First-principles data

Q: What does PBEsol give for neutral Pd_Nb in Nb2Pd9Zn [No. 123] (24-atom cell, μi = μi(pure element))?
A: The defect formation energy is 1.74 eV.

Task: estimate the r2SCAN+rVV10 result for neutral V_W (site 4 of 4) in Se3TeW2 [No. 25] (24-atom cell, μi = μi(pure element)).
Answer: defect formation energy 3.85 eV

Task: estimate the rev-vdW-DF2 result for neutral V_La (7-fold site) in La2NiS [No. 63] (32-atom cell, μi = μi(pure element)) (remark: doubtful: it includes the strain energy of another functional's geometry).
Answer: defect formation energy 3.09 eV

Task: estimate the r²SCAN result for neutral Mn_Al in AlMnSc [No. 74] (36-atom cell, μi = μi(pure element)) (remark: doubtful: the cells may be in different spin or electronic states, so their differences needn't come from the stated change).
Answer: defect formation energy -4.09 eV

Task: estimate the r2SCAN+D4 result for neutral V_Au (8-fold site) in Au3BiGa4Sr2 [No. 115] (30-atom cell, μi = μi(pure element)).
Answer: defect formation energy 0.56 eV

Task: estimate the rev-vdW-DF2 result for a neutral Te vacancy (next to 3 Sb) in Sn2Sb2Te5 [P-3m1] (36-atom cell, from the pure elements).
Answer: defect formation energy 1.70 eV

Task: estimate the PET-OMat-S (machine-learned potential) result for neutral V_Te (next to 2 Bi and 4 In) in BiIn3Te4 [No. 139] (32-atom cell, μi = μi(pure element)).
Answer: defect formation energy 0.96 eV

Task: estimate the SevenNet-0 (machine-learned potential) result for a neutral Pd-on-Cu antisite (site 6 of 7) in Pd3Cu13 [Amm2] (32-atom cell, Pd-rich).
Answer: defect formation energy -0.23 eV